DFT results

Within DFT-HSE06, oxygen vacancy with incorporated fluorine near the interface of amorphous SiO2 on amorphous InGaZnO4, model 2 (1.3 Å into the amorphous InGaZnO4 from interface 2) (remark: one site in one model; a lower structure may be missing; not checked against measurements) is found to have a binding energy of F relative to interstitial F at 7.0 Å into the amorphous InGaZnO4, positive for bound, EF at the a-InGaZnO4 VBM of 1.80 eV.